Simulation summary

Formula & Symmetry & observed & Theory & Result \\
\hline
cubic W$_7$Mo & Im$\bar{3}$m, #229 & - & r2SCAN meta-GGA & real relative permittivity (n² − k²) at 633 nm 5.7; optical dielectric constant (imaginary part, 633 nm) 26 \\
monoclinic ZrSbSe$_4$ & C2/m, #12 & - & r²SCAN+rVV10 & unscreened Drude plasma energy 2.68 eV; smallest principal Drude plasma energy ħω_p 1.04 eV; position of the lowest plasmon resonance 8.52 eV; threshold photon energy ħω_ib for interband absorption 0.46 eV; solar absorptance of an opaque sample 67 %; daylight transmission at 10 nm thickness 56 % \\
orthorhombic ErTeI & Pmmn, #59 & - & r²SCAN+rVV10 & Bader volume averaged over Er sites 16.6 Å³; Bader volume averaged over Te sites 44.7 Å³; Bader volume averaged over I sites 49.3 Å³ \\
hexagonal PrZnGa & P6$_3$/mmc, #194 & - & r2SCAN meta-GGA & elastic modulus c$_{11}$ 159 GPa; elastic modulus c$_{12}$ 35.0 GPa; elastic modulus c$_{13}$ 45.6 GPa; elastic modulus c$_{33}$ 88.3 GPa; elastic modulus c$_{44}$ 60.5 GPa \\
Ca2SiO4 & P21/c & refractive index 1.715 (β (larnite), at 589 nm) & r²SCAN shifted to the HSE06 gap & principal index of refraction at λ = 589 nm with vibration direction 56° from c 1.68; n$_b$(589 nm) 1.69; index of refraction at 589 nm along a principal axis tilted 27° from a 1.69 \\
monoclinic ZnSeBr & P2/m, #10 & - & r²SCAN+rVV10 & conduction-band effective mass at 4° from [101] 0.45 m0; electron effective mass along b 0.58 m0; conduction-band effective mass at 4° from [10$\bar{1}$] 0.67 m0 \\
monoclinic Ni$_2$P$_3$O$_{10}$ & P2$_1$/m, #11 & - & r²SCAN+U shifted to the HSE06 gap & n$_∞$ 2.28; high-frequency dielectric constant 5.19; real part of the complex refractive index at 589 nm 1.33; long-wavelength refractive-index anisotropy 0.759; Δn at 589 nm 0.764; lowest photon energy with direct absorption coefficient α$_{dir}$ ≥ 1 μm⁻¹ 1.21 eV \\
tetragonal CaPt$_2$GaGe & P4/nmm, #129 & - & r2SCAN meta-GGA & absorption cross section per unit volume of a small sphere in water from 400 to 700 nm 27 μm²/μm³; absorption cross section per unit volume of a small sphere in water from 700 to 1350 nm 3.5 μm²/μm³ \\
orthorhombic Mg$_6$AlSn & Amm2, #38 & - & r2SCAN meta-GGA & width of the hyperbolic region 0.00 eV; average interband ε₂ between 800 and 2500 nm 81 \\
orthorhombic BaMnO$_4$ & P2$_1$2$_1$2$_1$, #19 & - & r²SCAN+U & VBM offset between the two spin channels 1.38 eV; energy of the other spin channel's band edge above the conduction band minimum 0.98 eV \\
rhombohedral BaCaSe$_2$ & R3m, #160 & - & r²SCAN+rVV10 & Ba-site V$_{zz}$ -10.6 ×10²¹ V/m²; asymmetry parameter of the electric field gradient at Ba 0.00; magnitude of e²qQ/h at the Ba site 60.3 MHz; highest Ba NQR frequency 30.2 MHz; Ca-site V$_{zz}$ 0.34 ×10²¹ V/m²; asymmetry parameter of the electric field gradient at Ca 0.00 \\
trigonal CaRuF$_6$ & P312, #149 & - & r2SCAN meta-GGA & m$_e$* (DOS) 37 m0; N$_C$ (300 K) 5.6e+21 per cm³; splitting between the lowest CB and the next like-spin CB 0.01 eV; density-of-states mass m$_d$* for holes 26 m0; hole effective density of states (Nv) at 300 K 3.2e+21 per cm³; valence-band separation E$_{v1}$ − E$_{v2}$ within the VBM spin channel 0.02 eV \\
rhombohedral MgTlP & R$\bar{3}$m, #166 & - & r²SCAN+rVV10 & Bader volume averaged over Mg sites 6.6 Å³; Bader volume averaged over Tl sites 31.7 Å³; Bader volume averaged over P sites 36.7 Å³ \\
hexagonal CsGdS$_2$ & P6$_3$/mmc, #194 & - & r²SCAN+rVV10 & elastic modulus c$_{11}$ 81.4 GPa; elastic modulus c$_{12}$ 28.3 GPa; elastic modulus c$_{13}$ 26.3 GPa; elastic modulus c$_{33}$ 89.0 GPa; elastic modulus c$_{44}$ 25.7 GPa \\
orthorhombic Rb$_2$MgSiS$_4$ & Fddd, #70 & - & r²SCAN+rVV10 shifted to the HSE06 gap & n (E ∥ a, λ = 589 nm) 1.98; n$_b$(589 nm) 1.94; refractive index for 589 nm light polarised parallel to the c-axis 1.92 \\
monoclinic LaMnGe$_2$ & P2$_1$/m, #11 & - & r2SCAN meta-GGA & PDOS(E$_F$) of lanthanum 5d orbitals per eV per atom of La 0.63; PDOS(E$_F$) of lanthanum 4f orbitals per eV per atom of La 0.11; PDOS(E$_F$) of manganese 3d orbitals per eV per atom of Mn 0.66; PDOS(E$_F$) of germanium 4s orbitals per eV per atom of Ge 0.053; PDOS(E$_F$) of germanium 4p orbitals per eV per atom of Ge 0.24 \\